DFT results

With DFT-r2SCAN, we obtain for Bi₂Tl₅Au (C2/c) a density of 11.20 g/cm³, an energy above competing phases of 11 meV/atom, a cohesive energy of 2.32 eV/atom and a states at Fermi level of 0.43 per eV per atom.
With r²SCAN+U, we obtain for ordered CrSn₀.₇₅Ge₀.₂₅P₂O₈ (Cm) a shear modulus of 39 GPa and a Young's modulus of 91 GPa.
Calculations on Ga2SnTe4 (I-4) with r²SCAN+rVV10 yield a volume of 32.4 Å³/atom.
With the study of a defect (r²SCAN, against HSE06's band edges), we obtain for Al at the Si position in ZnCu₂SiTe₂Se₂ (C2) a defect's formation energy in mid-gap, under the growth that favours it of 0.09 eV.
With BEEF-vdW, we obtain for V₇Ta₆ (R-3m) an energy of formation of -0.08 eV/atom.
Calculations on Pd₂Rh (P-3m1) with DFT-PBEsol yield a net moment of 0.00 μB/atom.
Calculations on Ga₃₁CrSb₂₄As₈ (Cm) with r²SCAN+rVV10 yield a density of 5.54 g/cm³, an energy above competing phases of 36 meV/atom, a cohesive energy of 3.19 eV/atom and a states at Fermi level of 0.03 per eV per atom.
With DFT-r2SCAN, we obtain for the (110) surface of Sc4O (Cmce) a surface energy of 1.38 J/m2.
Calculations on ZrSc₃Ge₃ (R3c) with DFT-r2SCAN yield a density of 5.27 g/cm³, an energy above competing phases of 43 meV/atom, a cohesive energy of 5.08 eV/atom and a states at Fermi level of 0.70 per eV per atom.
Calculations on a (111) slab of Be₁₆Zn₁₅CaTe₃₂ (I-4m2) with DFT-r2SCAN yield a surface energy of 0.33 J/m2.
Calculations on AgCu24Ti3Mo4Se32 (I-42m) with DFT-r2SCAN (remark: the magnetic order is undecided) yield a largest atomic moment of 0.20 μB, a magnetisation of 0.00 T, a size of the spin polarisation at Fermi level of 0.00 % and a lead of parallel spins over the best other order of -2 meV per magnetic atom.
With DFT-r2SCAN, we obtain for GaPrBa₂S₅ (Ima2) a volume of 25.7 Å³/atom.